First-principles data

YTiNbO6 (space group P21/c) by HSE06 => heat of formation -3.3 eV per atom
Ca4Bi3 intermetallic (space group I-43d) by r2SCAN => heat of formation -1.0 eV per atom
Rh7Ir2 intermetallic (space group P-3m1) by vdW-DF-cx => heat of formation 0.0 eV per atom
CaPd2Si (space group Pnma) by r2SCAN => heat of formation -0.8 eV per atom
BiBO3 (bismuth orthoborate) (space group P21/c) by HSE06 => heat of formation -1.9 eV per atom
calcium cadmium sulfide CaCd2S3 (space group Imm2) by r2SCAN+rVV10 => heat of formation -1.2 eV per atom
ThRhCd2 (space group Fm-3m) by r2SCAN => heat of formation -0.1 eV per atom
Ti2ZnO (space group Cmcm) by r2SCAN => heat of formation -1.5 eV per atom
rubidium nickel arsenide RbNi4As3 (space group P4/mmm) by PBEsol => heat of formation -0.3 eV per atom
Mg5CuAu6 intermetallic (space group Immm) by r2SCAN => heat of formation -0.5 eV per atom
Ca2Rh3In intermetallic (space group R-3m) by r2SCAN => heat of formation -0.5 eV per atom
Th3N4 (space group R-3m) by HSE06+D3 => heat of formation -1.8 eV per atom [measured: formation enthalpy -1290 kJ/mol (298 K)]